## Al0.25Ga0.75N with SiO2 films on its polar faces, N atom (bonded to 4 Ga at 1.94 to 2.06 Å; 0.6 Å into the Al0.25Ga0.75N from the interface at the N face (000-1) of Al0.25Ga0.75N) in a stack
hybrid DFT (HSE06) results
remark: one small model of the interface
q_IAO(N) in the ground state: -0.86 e

## SiO2/Si3N4 stack, N atom (bonded to 3 Si at 1.70 to 1.79 Å; 3.4 Å from the defect's centre; 3.7 Å into the amorphous Si3N4 from the interface) at a Si dangling bond (backed by two N and one O) (charge 0; spin moment 1 μB; 0.7 Å into the amorphous Si3N4 from the interface) in a stack
hybrid DFT (HSE06) results
remark: one small model of the interface
q_IAO(N) in the ground state: -1.09 e

## Si3N4 on (111)-oriented Si, N atom (bonded to 3 Si at 1.67 to 1.74 Å; 4.0 Å into the amorphous Si3N4 from the interface) in a stack
hybrid DFT (HSE06) results
remark: one small model of the interface
q_IAO(N) in the ground state: -1.14 e

## Si3N4 on the polar faces of Al0.25Ga0.75N, N atom (bonded to 1 Si at 1.94 Å and 3 Ga at 1.97 to 2.13 Å; 1.9 Å from the defect's centre; 0.6 Å into the Al0.25Ga0.75N from the interface at the N face (000-1) of Al0.25Ga0.75N) at a Si dangling bond (backed by three N) (charge +1; 0.6 Å into the amorphous Si3N4 from the interface at the N face (000-1) of Al0.25Ga0.75N) in a stack
hybrid DFT (HSE06) results
remark: one small model of the interface
q_IAO(N) in the ground state: -0.89 e

## GaN with Si3N4 films on its polar faces, N atom (bonded to 3 Ga at 1.84 to 1.85 Å; 0.9 Å into the GaN from the interface at the N face (000-1) of GaN) in a stack
hybrid DFT (HSE06) results
remark: one small model of the interface
q_IAO(N) in the ground state: -0.92 e

## Al2O3 on (0001) Al0.25Ga0.75N, N atom (bonded to 1 Al at 1.87 Å and 3 Ga at 1.94 to 1.97 Å; 3.3 Å from the defect's centre; 6.1 Å into the Al0.25Ga0.75N from the interface at the N face (000-1) of Al0.25Ga0.75N) at an N vacancy (charge 0; spin moment 1 μB; 6.1 Å into the Al0.25Ga0.75N from the interface at the N face (000-1) of Al0.25Ga0.75N) in a stack
hybrid DFT (HSE06) results
remark: one small model of the interface; the glass has partly ordered
q_IAO(N) in the ground state: -0.91 e

## nitrided 4H-SiC(11-20)/SiO2 stack, N atom (bonded to 3 Si at 1.74 to 1.76 Å; 0.9 Å into the 4H-SiC from the interface) in a stack
hybrid DFT (HSE06) results
remark: one small model of the interface
q_IAO(N) in the ground state: -1.08 e

## Al2O3 on InGaZn4O7 (both amorphous), added N atom (bonded to 1 H at 1.02 Å and 3 Zn at 1.94 to 2.03 Å; 2.0 Å into the amorphous InGaZn4O7 from the interface) at N on O's site with added H (charge 0; 1.7 Å into the amorphous InGaZn4O7 from the interface) in a stack
hybrid DFT (HSE06) results
remark: one small model of the interface; a lower structure may be missing
q_IAO(N) in the ground state: -1.54 e

## Si4O5N2 on (001)-oriented Si, N atom (bonded to 1 B at 1.53 Å and 2 Si at 1.70 to 1.72 Å; bonded to the added B; 2.1 Å into the amorphous Si4O5N2 from the interface) at a Si dangling bond (backed by two N and one O) with B in place of the Si (charge 0; 1.6 Å into the amorphous Si4O5N2 from the interface) in a stack
hybrid DFT (HSE06) results
remark: one small model of the interface
q_IAO(N) in the ground state: -0.97 e